Calculations on SrAgAl (space group Pnma, No. 62) with r²SCAN yield a colour parameter L* of 83, a colour parameter a* of -3, a b* (CIELAB color) of -2 and a C* (CIELAB color) of 4.